Relaxed structures from a DFT study of a vacancy of Se next to a vacancy of Zn in ZnSe (F-43m)

They can include metastable forms, forms that only their symmetry keeps from distorting, and reference structures, such as a clean host or a free molecule. Many lattices were held, and may come from another functional. Learned potentials proposed many of the starting structures, and made any amorphous part.

A supercell with the defect (107 Se and 107 Zn atoms, charge -2), relaxed in r2SCAN:
214
Lattice="0 16.9995 0 -16.9995 0 0 0 0 16.9995" pbc="T T T"
Zn -8.484 2.82 0.003
Zn -5.65 5.647 0
Zn -11.337 5.663 0.004
Zn -14.179 8.516 0.004
Zn -8.487 8.512 0.006
Zn -2.819 8.505 0.008
Zn -11.353 11.35 0
Zn -5.622 11.378 0.014
Zn -0.005 11.404 0.005
Zn -8.495 14.18 0.008
Zn -5.596 16.994 0.005
Zn -14.239 2.761 0.064
Zn -2.527 14.471 0.484
Se -15.681 1.319 1.306
Se -4.098 1.285 1.433
Se -9.918 1.413 1.412
Se -12.756 4.243 1.404
Se -7.035 4.205 1.428
Se -1.409 4.224 1.409
Se -15.587 7.082 1.412
Se -9.91 7.089 1.421
Se -4.244 7.081 1.417
Se -7.062 9.937 1.415
Se -1.417 9.935 1.417
Se -12.795 9.965 1.428
Se -9.919 12.756 1.417
Se -4.203 12.796 1.428
Se -15.715 12.902 1.434
Se -12.775 15.59 1.409
Se -7.065 15.582 1.417
Zn -0.487 14.473 2.527
Zn -2.528 16.516 2.529
Zn -14.26 0.067 2.755
Zn -16.932 2.74 2.755
Zn -5.556 2.731 2.793
Zn -11.355 2.822 2.824
Zn -14.178 5.644 2.824
Zn -8.48 5.64 2.819
Zn -2.806 5.641 2.806
Zn -11.359 8.52 2.818
Zn -5.662 8.497 2.826
Zn -0.008 8.505 2.819
Zn -8.503 11.338 2.826
Zn -2.848 11.345 2.848
Zn -14.269 11.444 2.793
Zn -11.359 14.193 2.806
Zn -5.655 14.152 2.848
Zn -8.495 16.992 2.819
Se -1.433 1.285 4.099
Se -15.715 15.566 4.098
Se -12.768 1.4 4.234
Se -7.06 1.405 4.23
Se -15.6 4.231 4.234
Se -9.914 4.241 4.24
Se -4.228 4.223 4.228
Se -12.758 7.085 4.24
Se -7.079 7.073 4.246
Se -1.417 7.081 4.244
Se -15.594 9.939 4.23
Se -9.927 9.921 4.246
Se -12.776 12.772 4.228
Se -1.427 12.796 4.203
Se -9.919 15.583 4.244
Se -4.203 15.572 4.204
Se -4.257 9.908 4.257
Se -7.092 12.743 4.257
Zn -11.353 0 5.65
Zn -2.793 2.731 5.556
Zn -14.173 2.826 5.643
Zn -8.486 2.819 5.645
Zn -5.647 5.64 5.647
Zn -14.18 8.513 5.645
Zn -11.36 11.353 5.647
Zn -0.014 11.377 5.622
Zn -14.269 14.207 5.555
Zn -5.622 16.986 5.622
Zn -0.005 16.994 5.596
Zn 0 5.647 5.65
Zn -11.336 5.664 5.651
Zn -8.503 8.497 5.658
Zn -2.826 8.496 5.662
Zn -5.667 11.333 5.667
Zn -8.503 14.173 5.662
Zn -2.848 14.151 5.655
Se -1.428 4.205 7.035
Se -12.795 15.571 7.035
Se -15.596 1.403 7.055
Se -9.913 1.409 7.07
Se -4.23 1.405 7.06
Se -12.751 4.248 7.074
Se -7.075 4.241 7.075
Se -15.59 7.087 7.071
Se -9.918 7.081 7.078
Se -4.246 7.073 7.079
Se -12.759 9.924 7.075
Se -7.088 9.911 7.088
Se -1.415 9.937 7.063
Se -4.257 12.743 7.092
Se -15.594 12.769 7.06
Se -9.927 12.754 7.079
Se -7.062 15.584 7.062
Se -1.417 15.582 7.065
Zn -11.333 2.827 8.493
Zn -5.645 2.819 8.486
Zn -0.003 2.82 8.484
Zn -2.819 5.64 8.48
Zn -14.173 5.666 8.493
Zn -8.493 5.664 8.493
Zn -11.336 8.506 8.493
Zn -5.658 8.497 8.503
Zn -0.006 8.512 8.487
Zn -8.503 11.342 8.503
Zn -2.826 11.337 8.503
Zn -14.18 11.354 8.486
Zn -11.359 14.181 8.48
Zn -5.662 14.173 8.503
Zn -0.008 14.18 8.495
Zn -14.179 16.996 8.484
Zn -8.487 16.994 8.487
Zn -2.819 16.992 8.495
Se -12.752 1.414 9.906
Se -7.071 1.409 9.913
Se -1.412 1.413 9.918
Se -15.586 4.248 9.907
Se -9.912 4.249 9.912
Se -4.24 4.241 9.914
Se -12.751 7.087 9.912
Se -7.078 7.081 9.918
Se -1.421 7.089 9.91
Se -15.59 9.929 9.913
Se -9.918 9.921 9.918
Se -4.246 9.921 9.927
Se -12.758 12.759 9.914
Se -7.079 12.754 9.927
Se -1.417 12.756 9.919
Se -15.587 15.588 9.918
Se -9.91 15.579 9.91
Se -4.244 15.583 9.919
Zn -14.181 2.819 11.348
Zn -8.493 2.827 11.333
Zn -11.335 5.664 11.335
Zn -5.651 5.664 11.336
Zn -0.004 5.663 11.337
Zn -14.173 8.507 11.333
Zn -8.493 8.506 11.336
Zn -11.336 11.349 11.336
Zn -11.337 16.995 11.337
Zn -16.998 0.002 11.369
Zn -5.65 0 11.353
Zn -2.825 2.822 11.355
Zn -2.819 8.52 11.359
Zn 0 11.349 11.353
Zn -5.647 11.353 11.36
Zn -14.178 14.175 11.355
Zn -8.48 14.181 11.359
Zn -2.806 14.193 11.359
Se -12.746 4.253 12.746
Se -15.579 1.421 12.764
Se -9.907 1.414 12.752
Se -4.234 1.4 12.768
Se -7.074 4.248 12.751
Se -1.405 4.243 12.756
Se -15.586 7.093 12.752
Se -9.912 7.087 12.751
Se -4.24 7.085 12.758
Se -12.751 9.925 12.751
Se -7.075 9.924 12.759
Se -1.428 9.964 12.795
Se -15.6 12.766 12.768
Se -9.914 12.759 12.758
Se -4.228 12.772 12.776
Se -12.756 15.595 12.756
Se -7.035 15.571 12.795
Se -1.409 15.59 12.775
Zn -11.348 2.819 14.181
Zn -5.643 2.826 14.173
Zn -0.064 2.761 14.239
Zn -2.825 5.644 14.178
Zn -14.181 5.651 14.181
Zn -8.493 5.666 14.172
Zn -11.333 8.507 14.172
Zn -5.645 8.513 14.18
Zn -0.004 8.516 14.179
Zn -14.173 11.356 14.173
Zn -8.486 11.354 14.18
Zn -11.355 14.175 14.178
Zn -14.239 16.936 14.239
Zn -8.484 16.996 14.179
Zn -2.755 0.067 14.26
Zn -2.793 11.444 14.269
Zn -16.932 14.245 14.26
Zn -5.556 14.207 14.269
Se -12.764 1.421 15.579
Se -7.055 1.403 15.596
Se -15.579 4.235 15.579
Se -9.907 4.248 15.586
Se -4.234 4.231 15.6
Se -12.752 7.093 15.586
Se -7.071 7.087 15.591
Se -1.412 7.082 15.587
Se -15.596 9.944 15.596
Se -9.913 9.929 15.591
Se -4.23 9.939 15.594
Se -12.768 12.766 15.6
Se -7.06 12.769 15.594
Se -9.918 15.588 15.587
Se -1.306 1.319 15.68
Se -1.433 12.901 15.715
Se -4.098 15.566 15.715
Se -15.681 15.694 15.68
Zn -2.755 2.74 16.932
Zn -14.26 14.245 16.932
Zn -11.37 0.002 16.997
Zn -16.998 5.63 16.998
